Computed values

formula  functional  d(Mo-Br) to the leaving ligand in the reactant [Å]  sum of Wiberg-Mayer bond orders to the leaving ligand  relaxed force constant of the dissociating bond [N/m]  net charge on the dissociating ligand in the undissociated reactant from Bader analysis [e]  vertical bond dissociation energy, electronic energy only [kJ/mol]
gas-phase reaction MoBr3 → MoBr2 + Br  PBE0-D3(BJ)  2.381  1.00  226  -0.46  340
the gas-phase reaction MoO2Br2 → MoO2Br + Br  PBE0-D3(BJ)  2.392  0.88  239  -0.43  379